[PBEsol ΔSCF on HSE06 geometries] Si3N4 on GaN(1-100), Ga atom (bonded to 1 H at 1.59 Å and 3 N at 1.94 to 1.95 Å; 0.9 Å into the GaN from the interface) in a stack (remark: atoms' shifts narrowly missed their lab check; one small model of the interface): core-level Ga 2p binding-energy shift (relative to the mean line inside the GaN) = 0.07 eV, initial-state part of the Ga 2p shift (relative to the mean line inside the GaN) = 0.23 eV, final-state (screening) part of the Ga 2p shift (relative to the mean line inside the GaN) = -0.16 eV
[r2SCAN ΔSCF] non-crystalline In–Ga–Zn oxide with [In]:[Ga]:[Zn] = 1:3:2, nearest metal to an H on metal at an O vacancy holding one H (charge +1) (remark: not checked against measurements; a learned potential made the glass; without the cell's charged background, about 0.2 eV higher per unit of positive charge): core-level Ga 2p binding-energy shift (relative to its element's mean in the defect-free film, mean over 14 sites where that is Ga) = 0.31 eV, core-level Ga 2p binding-energy shift (relative to its element's mean in the defect-free film, lowest of 14 sites where that is Ga) = -0.02 eV, core-level Ga 2p binding-energy shift (relative to its element's mean in the defect-free film, highest of 14 sites where that is Ga) = 0.75 eV, core-level Ga 2p binding-energy shift (relative to its element's mean in the defect-free film, mean over the 10 sites where it's bonded to 3 O and 1 H) = 0.31 eV, core-level Ga 2p binding-energy shift (relative to its element's mean in the defect-free film, mean over the 4 sites where it's bonded to 4 O and 1 H) = 0.33 eV